* AuNb6Ta (No. 200): DFT-r2SCAN mass per unit volume 10.73 g/cc, energy relative to competing phases 10 meV atom⁻¹, cohesive energy per atom 6.29 eV atom⁻¹, DOS(E_F) 1.47 per eV per atom